DFT results

* cubic CuZn₃O₄ [Pm3̄m]: SevenNet-l3i5 (machine-learned potential) (remark: doubtful: the cell and its end members may not have kept one structure) ΔE_mix vs. Fm3̄m ZnO and Fm3̄m CuO 5.007 meV per atom
* D019 Ir₃W, Pt_Ir, 1-in-18 replacement: HSE12s density of states N(E) averaged over approximately EF ± 0.4 eV 0.482 states/eV per atom
* tetragonal In₂TeS₄ [I4/m], V_S⁰, 28-atom simulation cell, with respect to the elemental phases: HSE06 (remark: doubtful: it includes the strain energy of another functional's geometry) E_f 1.3 eV
* trigonal Y₂CaTe₃ [P3̄m1], Te_Ca⁰, 24-atom supercell: r2SCAN density of states N(E) averaged over approximately EF ± 0.4 eV 0.364 states/eV per atom
* orthorhombic ZnCdMgS₃ [Imm2]: LDA electron effective mass m* 0.17 m_e
* monoclinic VNbO₅ [C2/m]: HSE06+D3(BJ) theoretical largest spacing between adjacent energy levels near the Fermi level 3.870 eV, theoretical E_gap (HOMO-LUMO) 3.870 eV
* hexagonal Cu₃Ti₂Si [P6₃/mmc]: r2SCAN (remark: without LO-TO splitting) highest phonon wavenumber at q = 0 (without LO–TO splitting) 401 cm-1
* tetragonal Sn₃Sc₄Y₂O₂ [I4/mmm], (101)-oriented surface, 8.5 Å thick layer: HISS theoretical bandgap energy 0.0 eV
* orthorhombic SnYSe₂O [Cmme], Lu_Y, 1-in-6 replacement: optB88-vdW (remark: doubtful: it includes the strain energy of another functional's geometry) ΔE_sub 0.4 eV
* cubic AgTeF₆ [Fm3̄m], (001)-oriented surface, 8.6 Å thick layer: r2SCAN work function 6.6 eV
* β-boron oxide [Cmc2₁], (010)-oriented surface, 9.2 Å thick layer: PBEsol surface energy per unit area 0.7 J/m2; vs expt.: B2O3 (phase not stated): mean surface energy = 0.096 J/m² (solid)
* Au [Im-3m], Ni substituting for Au, 3.12% Ni: HSE06 density of states N(E) averaged over approximately EF ± 0.4 eV 0.252 states/eV per atom
* tetragonal CrNb₂B₂ [P4/mbm]: PBEsol+SOC theoretical bandgap energy 0.0 eV
* tetragonal Rh₄Sc₅La [P4/mmm], (110)-oriented surface, 9.1 Å thick layer: optB88-vdW density of states N(E) averaged over approximately EF ± 0.2 eV 0.854 states/eV per atom
* tetragonal AlIr₂W [P4/mmm], (110)-oriented surface, 10.0 Å thick layer: PBEsol density of states N(E) averaged over approximately EF ± 0.2 eV 0.660 states/eV per atom
* monoclinic Zr₄N₅ [C2/m]: PBEsol lowest q = 0 optical phonon frequency ν_opt (minus sign if imaginary) 128.7 cm-1
* orthorhombic CuPd₂Pt [Cmcm], (110)-oriented surface, 10.8 Å thick layer: HSE12s (remark: doubtful) density of states N(E) averaged over approximately EF ± 0.2 eV 0.766 states/eV per atom
* tetragonal AgLi₂AsS₄ [I4̄2m]: r2SCAN elastic tensor component C33 43.16 GPa, elastic tensor component C44 18.25 GPa, Hill-averaged Poisson ratio 0.336, polycrystalline longitudinal elastic wave velocity vl 4.286 km s⁻¹, transverse acoustic velocity vT in polycrystalline form 2.128 km s⁻¹, Debye temperature (elastic) 257.8 K
* rhombohedral La₂MgGeO₆ [R3̄], Li_Ge, 1-in-4 replacement: HSE06 cell parameter a 5.571 Å, c 13.10 Å, average bond length at the dopant site (6 nearest neighbors) 1.980 Å, ΔV/V (per-atom volumes) 0.589 %
* trigonal PdCa₂ [P31m], Zn_Pd (site 2 of 2), 1-in-9 replacement: r2SCAN+rVV10 density of states N(E) averaged over approximately EF ± 0.4 eV 0.500 states/eV per atom
* monoclinic Sn₃ZrSe₈ [P2/m], ultrathin sheet, 1L nanosheet: r2SCAN+D3(BJ)-ATM electron affinity χ 5.9 eV
* tetragonal Al₉Cu₂Ir [P4/mmm], V_Al⁰ (site 1 of 4), 48-atom supercell: r2SCAN density of states N(E) averaged over approximately EF ± 0.4 eV 0.319 states/eV per atom
* tetragonal AuRbC₂ [P4/mmm], Ba_Rb, 1-in-8 replacement: PET-OMat-S (machine-learned potential) ΔE_sub -1.5 eV
* A15 PtCr₃: PBEsol+DMFT maximum PM-phase persistent d-shell moment 0.625 μB, largest instantaneous d-shell moment m_inst 2.150 μB
* RaHN [I4mm]: r2SCAN cell parameter a 4.192 Å, c 6.557 Å
* rhombohedral Zn₃Au₄Y [R3̄m], Zr_Y, 1-in-4 replacement: r2SCAN+SOC (remark: doubtful: it includes the strain energy of another functional's geometry) ΔE_sub 1.1 eV
* hexagonal CrTaB₄ [P6/mmm], Co_Cr, 1-in-4 replacement: PBEsol density of states N(E) averaged over approximately EF ± 0.4 eV 0.414 states/eV per atom, spin polarisation in the vicinity of the Fermi level 13.38 %, net magnetic moment of the simulation cell (spin only) 6.046 μB, maximum atom-resolved spin moment 1.657 μB
* MnCr₅, slab cut parallel to the (100) plane, film thickness ~13 Å, {100}-oriented with respect to the parent cubic axes: BEEF-vdW (remark: doubtful) net magnetic moment μ 0.5 μ_B/atom
* Rb2CdZn2S4 [C2/m]: r2SCAN cell parameter a 15.71 Å, cell length b 3.893 Å, c 7.589 Å
* tetragonal ordered ScSbSe₀.₅S₀.₅ [P4mm]: HSE06 (remark: doubtful: it includes the strain energy of another functional's geometry) ΔE_mix vs. P4/nmm ScSbS and P4/nmm ScSbSe 9.188 meV per atom
* tetragonal AlZnFe₂ [P4/mmm], Ga_Al, 1-in-8 replacement: HSE12s density of states N(E) averaged over approximately EF ± 0.4 eV 0.262 states/eV per atom, spin polarisation in the vicinity of the Fermi level -32.82 %, net magnetic moment of the simulation cell (spin only) 45.85 μB, maximum atom-resolved spin moment 3.180 μB
* rhombohedral HgMnSe₂ [R3̄m]: r2SCAN cell parameter a 3.545 Å, c 26.76 Å, mass density 7.072 g cm⁻³, mean distance to the closest neighbouring atom 2.749 Å, smallest interatomic separation 2.484 Å